First-principles data

DFT-r2SCAN gives the (01-15) surface of Mg2Sc3AlS8 (space group R-3m) a γ_surf of 0.78 J/m^2.
DFT-r2SCAN gives the (21-30) surface of InAlO3 (space group No. 194) a γ_surf of 1.44 J/m^2.
DFT-PBEsol gives the (01-18) surface of Sc7As4Te3 (space group R-3m) a γ_surf of 0.96 J/m^2.
DFT-r2SCAN predicts that the (210) surface of FeB-type HfB has a γ_surf of 2.64 J/m^2.
r2SCAN+rVV10 gives the (010) surface of Cd4SiAs4 (space group No. 4) a γ_surf of 0.63 J/m^2.
DFT-r2SCAN predicts that the (103) surface of RuIr2ZnGa2Ge2 (space group Pnna) has a γ_surf of 1.47 J/m^2.
DFT-r2SCAN gives the (20-1) surface of Zr8Re (space group C2/m) a γ_surf of 1.65 J/m^2.
r2SCAN+rVV10 predicts that the (201) surface of BiSnSe2 (space group P4/mmm) has a γ_surf of 0.08 J/m^2.
r2SCAN+rVV10 predicts that the (211) surface of Li2BeSnTe4 (space group No. 121) has a γ_surf of 0.48 J/m^2.
DFT-r2SCAN predicts that the (210) surface of KBa3Ti2Nb2O12 (space group No. 115) has a γ_surf of 1.17 J/m^2.
DFT-r2SCAN predicts that the (0001) surface of Si5C2N4 (space group No. 157) (remark: may be polar) has a γ_surf of 3.43 J/m^2.
DFT-r2SCAN gives the (10-11) surface of MoZnGa3 (space group R-3m) a γ_surf of 0.52 J/m^2.
r2SCAN+rVV10 predicts that the (01-12) surface of SbPo2Te2 (space group No. 166) has a γ_surf of 0.28 J/m^2.
r2SCAN+rVV10 gives the (111) surface of Li8Cu3ZnGe4 (space group No. 215) a γ_surf of 0.95 J/m^2.
DFT-r2SCAN predicts that the (110) surface of BaLa4Si3O13 (space group No. 11) has a γ_surf of 0.90 J/m^2.
r2SCAN+rVV10 gives the (11-20) surface of ZnBeSeS (space group No. 160) a γ_surf of 0.67 J/m^2.
DFT-r2SCAN gives the (10-1) surface of SnGeTe2 (space group No. 11) a γ_surf of 0.23 J/m^2.
r2SCAN+rVV10 gives the (02-21) surface of Ag2Mg5Cd3I18 (space group No. 150) (remark: perhaps lowered by a distortion) a γ_surf of 0.23 J/m^2.
DFT-r2SCAN predicts that the (11-20) surface of Ba2Sr3P3H (space group P63cm) has a γ_surf of 0.61 J/m^2.
DFT-r2SCAN gives the (010) surface of HgZn2Te3 (space group No. 36) a γ_surf of 0.22 J/m^2.
DFT-PBEsol predicts that the (111) surface of MgIrH2 (space group No. 123) has a γ_surf of 1.07 J/m^2.
r2SCAN+rVV10 gives the (221) surface of Li7MgCu4Ge3Si (space group P-43m) a γ_surf of 1.22 J/m^2.
DFT-r2SCAN gives the (10-10) surface of PbTbF5 (space group P3m1) (remark: perhaps lowered by a distortion) a γ_surf of 0.39 J/m^2.
DFT-r2SCAN gives the (11-1) surface of Ta6O (space group No. 15) a γ_surf of 2.24 J/m^2.